Calculated properties

We ran LAK on r²SCAN geometries on an O atom (bonded to 4 In; 3.00 Å from the defect) at interstitial H (charge -1; as H on metal; nearest metals In at 1.9 Å, In at 1.9 Å, In at 3.1 Å, In at 3.3 Å and Zn at 3.4 Å) in amorphous ternary oxide containing indium and zinc in a mole ratio of 5 to 1 (remark: such values missed their lab check; a learned potential made the glass; usually not the lowest form at this charge) and found that its quadrupole coupling C_Q of ¹⁷O is 1.85 MHz.
We ran r²SCAN with semicore states on an O atom (bonded to 2 In, 1 Ga and 1 Zn at 1.87 to 2.34 Å) in amorphous In-Ga-Zn oxide (In:Ga:Zn = 1:3:2) (defect-free, quenched sample 6) (remark: such values missed their lab check; a learned potential made the glass; the sign means little, as η is near 1) and found that its quadrupole coupling C_Q of ¹⁷O is 2.39 MHz.
We ran LAK on r²SCAN geometries on an O atom (bonded to 2 Ga and 2 Zn at 1.88 to 2.18 Å) in amorphous ternary oxide containing gallium and zinc in a mole ratio of 1 to 5 (undefected host, quenched structure no. 4) (remark: such values missed their lab check; a learned potential made the glass; the sign means little, as η is near 1) and found that its quadrupole coupling C_Q of ¹⁷O is 2.39 MHz.
We ran LAK on r²SCAN geometries on an O atom (bonded to 1 In and 2 Ga; 3.52 Å from the defect) at an O vacancy with one H 3.4 Å away (charge -1; as H on metal; the missing O was bonded to 3 In and 1 Ga; the metals nearest to the vacant site are In at 1.5 Å, In at 2.0 Å, Ga at 2.2 Å, In at 3.3 Å and Ga at 3.6 Å) in amorphous In-Ga oxide (In:Ga = 1:1) (remark: such values missed their lab check; a learned potential made the glass; metals trap two of the electrons, and in HSE06 such forms are almost never as stable as charge +1) and found that its quadrupole coupling C_Q of ¹⁷O is 4.23 MHz.
When an O atom (of a hydroxyl; neighbours Ga at 1.98 Å (which has 4 O), In at 2.17 Å (6 O); H at 0.978 Å; 0.98 Å from the defect) at interstitial H (charge -1; as a hydroxyl; nearest metals Ga at 2.4 Å, In at 2.5 Å, In at 2.8 Å, In at 3.0 Å and In at 3.6 Å) in amorphous indium gallium zinc oxide with an atomic ratio of In:Ga:Zn = 3:2:1 is calculated with DFT (r2SCAN) (remark: such values missed their lab check; a learned potential made the glass; it may ionize in a larger cell; metals trap two of the electrons, and in HSE06 such forms are almost never as stable as charge +1; the sign means little, as η is near 1), the quadrupole coupling C_Q of ¹⁷O is 6.01 MHz and the field-gradient asymmetry η is 0.88.
When an O atom (bonded to 1 In, 2 Ga and 1 Zn; 3.14 Å from the defect) at interstitial H (charge -1; as H on metal; nearest metals Zn at 1.7 Å, Ga at 1.7 Å, Zn at 2.6 Å, Ga at 3.2 Å and In at 3.3 Å) in amorphous In-Ga-Zn oxide (In:Ga:Zn = 1:1:2) is calculated with DFT (r2SCAN) (remark: such values missed their lab check; a learned potential made the glass; usually not the lowest form at this charge; includes a lasting rearrangement of the glass), the quadrupole coupling C_Q of ¹⁷O is 2.71 MHz and the field-gradient asymmetry η is 0.53.
We ran LAK on r²SCAN geometries on an O atom (bonded to 3 Ga at 1.86 to 2.03 Å) in amorphous ternary oxide containing gallium and zinc in a mole ratio of 1 to 1 (undefected host, quenched structure no. 3) (remark: such values missed their lab check; a learned potential made the glass) and found that its quadrupole coupling C_Q of ¹⁷O is 5.21 MHz.
We ran HSE06 on r²SCAN geometries on an O atom (bonded to 3 Ga; 2.39 Å from the defect) at an O vacancy with one H 2.5 Å away (charge -1; as H on metal; the missing O was bonded to 3 Ga; the metals nearest to the vacant site are Ga at 1.1 Å, Ga at 1.6 Å, Ga at 2.5 Å, Ga at 3.1 Å and Ga at 3.4 Å) in amorphous Ga$_{2}$O$_{3}$ (a-Ga$_{2}$O$_{3}$) (remark: such values missed their lab check; a learned potential made the glass; metals trap two of the electrons) and found that its quadrupole coupling C_Q of ¹⁷O is 6.80 MHz.